First-principles data

V2CoNi2Si4 (I4mm)
functional: PBEsol
bulk modulus: 181 GPa

Mg2HgZnSe4 (I-4)
functional: HSE12s
computed band gap: 2.4 eV

Fe5Co (P4/mmm), copper dopant on a cobalt site, 1 in 4
functional: PBEsol
substitution energy: 0.9 eV

Ru5Si3 (Pbam)
functional: r2SCAN
lattice constant a: 5.240 Å
lattice constant b: 9.793 Å
lattice constant c: 4.022 Å

YInSe3 (R3c), (11-20) facet, 10.6 Å film
functional: r2SCAN
electron affinity: 4.7 eV

BaGa5, (10-10)-oriented slab, about 8 Å thick, with Au for the outermost Ga
functional: HSE06
work function: 3.7 eV

Al6P2As3Sb (Pmm2), neutral Al vacancy (site 6 of 6), 24-atom cell
functional: HSE06
remark: doubtful: the moment doesn't fit the electron count, so bands are partly filled on this k-mesh
computed gap between filled and empty levels: 0.000 eV
net spin moment of the cell: 0.750 μB
largest spin moment on one atom: 0.098 μB

Mo2V2S5Te3 (P3m1), neutral vanadium antisite on the molybdenum site (next to 6 Te), 36-atom cell, from the pure elements
functional: rVV10
formation energy: 0.1 eV

MgSc2SnO6, (10-10)-oriented slab, about 9 Å thick (on the ordered crystal's own axes), with In for the outermost Sc
functional: r2SCAN
computed band gap: 1.3 eV

K4PdAs2 (R-3m), (0001) facet, 9.2 Å film
functional: BLYP
remark: doubtful: it includes the strain energy of another functional's geometry
surface energy: 0.1 J/m²

Ta2Mo (P-3m1)
functional: PBEsol
formation energy: -0.1 eV per atom

Sb2SSeI2 (Pm), two-dimensional (2D) nanosheet, 1 layer
functional: TASK
remark: doubtful
ionization energy: 6.0 eV

BaTa2As2O11 (R-3m), Ge substituting for As, 25% Ge
functional: HSE06
remark: doubtful: the cell's symmetry or starting geometry may have kept it from a lower structure
largest spin moment on one atom: 0.631 μB

Hf3ZnO (Cmcm)
functional: PBEsol
remark: without LO-TO splitting
highest zone-center phonon: 453 cm⁻¹

InSeF (C2/m)
functional: PET-MAD-S 1.6+D3(BJ) (machine-learned potential)
formation energy: -1.6 eV per atom

HfZrSi2 (Pmc21)
functional: optB88-vdW
density of states within about 0.4 eV of the Fermi level: 0.298 states/eV per atom

Cd3ZnS3Te (Cm)
functional: HISS
electron effective mass: 0.18 electron masses

Zr4CN3 (P-3m1), (11-20) surface, 8.0 Å film
functional: PET-MAD-S 1.6 (machine-learned potential)
surface energy: 2.7 J/m²

alpha-Si3N4, zinc dopant on a silicon site (site 1 of 2), 1 in 12
functional: r2SCAN
net spin moment of the cell: 2 μB
largest spin moment on one atom: 0.399 μB

HfTa2TiSe8 (Cm)
functional: HSE06+D3(BJ)
computed band gap: 0.0 eV

MgCd2ZnS4 (R3m), (11-20) surface, 10.0 Å film
functional: HSE06
ionization energy: 6.7 eV

Ti4W (P21/m), (010) surface, 6.9 Å film
functional: rev-vdW-DF2
work function: 4.5 eV

TiBr2 (C2/m), two-dimensional (2D) nanosheet, 3 layers
functional: rVV10
electron affinity: 4.3 eV

Ru2CoCu4Al (R3m), tin dopant on an aluminum site, 1 in 4
functional: r2SCAN
lattice constant a: 4.141 Å
lattice constant c: 20.39 Å
mean distance from the doped site to its 14 nearest neighbours: 2.771 Å
change in volume per atom: 1.880 %